MnBrCl (Pmn21) by r2SCAN+U+rVV10 → formation energy -1.4 eV/atom
Li4MnOCl4 (#156) by r2SCAN → formation energy -2.0 eV/atom
RhTe8 (P-1) by r2SCAN+rVV10 → formation energy -0.1 eV/atom
Ba2CuScS4 (#70) by PBE → formation energy -1.6 eV/atom
CuBeInS3 (#169) by r2SCAN → formation energy -0.8 eV/atom
MnTiSe4 (#10) by r2SCAN+rVV10 → formation energy -1.0 eV/atom
TiMn5Ga3Sn (#8) by r2SCAN+rVV10 → formation energy -0.2 eV/atom
Li3RhIn2 (#189) by r2SCAN → formation energy -0.3 eV/atom
Rb2HgMnCl6 (#225) by r2SCAN → formation energy -1.6 eV/atom
Li3ScBr6 (C2/m) by r2SCAN → formation energy -1.8 eV/atom
Rb2LiIrBr6 (#225) by r2SCAN+rVV10 → formation energy -1.3 eV/atom
RbAuTe (#194) by r2SCAN → formation energy -0.8 eV/atom